DFT results

When substitutional Ti on the Mo site in freestanding 2H-MoS2 monolayer is calculated with dielectric-dependent range-separated hybrid r2SCAN, the q at E_F = E_VBM + E_g/2 is -1 e, the largest stable q (signed) is 1 e and the minimum stable charge state is -2 e. We ran HSE06 on Si_N in free-standing monolayer h-BN and found that its q at E_F = E_VBM + E_g/2 is 0.00 e, its largest stable q (signed) is 1 e and its minimum stable charge state is -1 e.